Calculated properties

When H4PbNCl3 [R3] (at 12 GPa) is calculated with DFT-PBEsol, the min. optical phonon freq. at Γ (imag. as negative) is 85.72 1/cm, the ⟨ε∞⟩ is 4.477, the static refractive index n(0) averaged over directions is 2.116 and the linear birefringence (e-ray index minus o-ray index) is -0.072. When Cd6HgS6Se [R3m] is calculated with DFT-r2SCAN, the electron effective mass m* is 0.12 m_e.